DFT results

GGA-PBEsol gives Au2Bi2O2SeS (Imma) a formation energy referenced to the Cmme phases of AuBiOS and AuBiOSe of 5.628 meV per atom.